{"formula": "Mn₃Pt₅", "sg": "P2/m", "case": "V_Mn× defect (next to 2 Mn and 10 Pt), 32-site supercell", "xc": "r2SCAN", "D(E) averaged from about 0.4 eV below to about 0.4 eV above EF [states/eV per atom]": 0.568, "spin polarization near the Fermi level [%]": 1.21, "total magnetic moment per cell [μ_B]": 4.528, "largest on-site spin moment [μ_B]": 4.159}
{"formula": "La₆Sn₂NO", "sg": "Fm-3m", "case": "As_N defect, substitution level 1/4", "xc": "r²SCAN+SOC", "D(E) averaged from about 0.4 eV below to about 0.4 eV above EF [states/eV per atom]": 0.785}
{"formula": "Co₂PdCuO", "sg": "P4/mmm", "xc": "r²SCAN-L", "net magnetic moment μ [μB/atom]": 0.56}
{"formula": "YScSb", "sg": "P4/nmm", "case": "(100) surface, 4.3 Å film", "xc": "HSE03", "electron work function [eV]": 3.40}
{"formula": "Nb2Ru6B", "sg": "Fm-3m", "case": "(111) surface, 9.1 Å film", "xc": "BEEF-vdW", "D(E) averaged from about 0.2 eV below to about 0.2 eV above EF [states/eV per atom]": 1.094}
{"formula": "ordered InAs₀.₄Sb₀.₆", "sg": "Cm", "xc": "SevenNet-l3i5 (machine-learned potential)", "frequency of the lowest Γ-point optical mode (negative values denote imaginary frequencies) [cm⁻¹]": 32.48}
{"formula": "Au₄In₂Sb", "sg": "P2₁/m", "case": "V_Au× defect (10-fold site), 28-site supercell", "xc": "HSE06", "D(E) averaged from about 0.4 eV below to about 0.4 eV above EF [states/eV per atom]": 0.350}
{"formula": "Hf₄O", "sg": "R-3", "case": "V_Hf× defect (13-fold site), 30-site supercell", "xc": "r2SCAN", "mean outward relaxation of the nearest neighbours around the defect [Å]": 0.137, "largest displacement magnitude among host-lattice atoms [Å]": 0.162}
{"formula": "Na₂InGaS₄", "sg": "I-4", "xc": "PBEsol", "density [g/cm³]": 3.063, "avg. NN distance rNN [Å]": 2.423, "lattice parameter a [Å]": 6.406, "unit cell dimension c [Å]": 9.479, "average distance between Na and its 4 nearest neighbours [Å]": 2.771}
{"formula": "SrMgZn", "sg": "P-6m2", "xc": "r²SCAN-L", "D(E) averaged from about 0.2 eV below to about 0.2 eV above EF [states/eV per atom]": 0.865, "mean magnitude of the group velocity on the Fermi surface [10⁵ m/s]": 5.199}
{"formula": "Sn₅Ge₂Si₅", "sg": "P1", "case": "Tl_Sn defect (site 1 of 5), substitution level 1/10", "xc": "HSE06", "calculated energy separation between the highest filled and lowest empty states [eV]": 0.000}
{"formula": "Sr₃Bi₂O", "sg": "Cmcm", "case": "(110) slab, 3.8 Å thick layer", "xc": "r2SCAN", "D(E) averaged from about 0.2 eV below to about 0.2 eV above EF [states/eV per atom]": 1.187}